{"compound": "ordered Ge0.25Si0.75C", "space_group": "P3m1, trigonal", "method": "GFN1-xTB (tight binding)", "shear modulus (Hill average) [GPa]": 127.7, "Young's modulus (Hill average) [GPa]": 314.3, "elastic constant C11 [GPa]": 380.2, "elastic constant C12 [GPa]": 118.8, "elastic constant C13 [GPa]": 81.29}
{"compound": "ordered HfSn0.5Ge0.5O4", "space_group": "Immm, orthorhombic", "system": "+1.2% uniaxial strain along [100]", "method": "HSE06@PBE", "calculated smallest direct gap [eV]": 3.769}
{"compound": "Co11Pd3", "space_group": "P3m1", "system": "+2.4% biaxial strain in the (0001) plane, other dimensions held", "method": "MACE-MPA-0 (machine-learned potential)", "energy relative to the unstrained cell [meV/atom]": 18.54, "mean in-plane stress, positive in tension [GPa]": 9.560}
{"compound": "BaBeSe2", "space_group": "P3m1", "method": "PBE", "volume [Å³/atom]": 30.1}
{"compound": "ordered AlP0.5As0.5", "space_group": "R3m, rhombohedral", "system": "+1.2% biaxial strain in the (0001) plane", "method": "GFN1-xTB (tight binding)", "lowest optical phonon at the zone centre (negative if imaginary) [cm⁻¹]": 68.28}
{"compound": "ordered Mg5Al1.5In0.5", "space_group": "Cm, monoclinic", "method": "PBEsol", "calculated band gap [eV]": 0.00}
{"compound": "HgSbS2", "space_group": "P3m1, trigonal", "method": "PBE", "remark": "doubtful", "density of states within about 0.2 eV of the Fermi level [states/eV per atom]": 0.733, "mean Fermi velocity [10⁵ m/s]": 2.502}
{"compound": "YSc2N3", "space_group": "C2/m, monoclinic", "system": "+1.5% uniaxial strain along [010]", "method": "PBE", "density of states within about 0.4 eV of the Fermi level [states/eV per atom]": 0.038}
{"compound": "NaNbCl6", "system": "two-dimensional crystal, -1.5% biaxial strain in its plane", "method": "HSE06@PBE", "calculated band gap [eV]": 3.98}
{"compound": "GeTi2O6", "space_group": "C222", "method": "r2SCAN", "formation energy [eV/atom]": -2.70}
{"compound": "KLaZr2O6", "space_group": "Amm2, orthorhombic", "method": "PBE", "remark": "doubtful", "electron effective mass [m_e]": 0.82}
{"compound": "ordered CdS0.75Se0.25", "space_group": "P3m1, trigonal", "method": "HSE06", "calculated band gap [eV]": 1.82}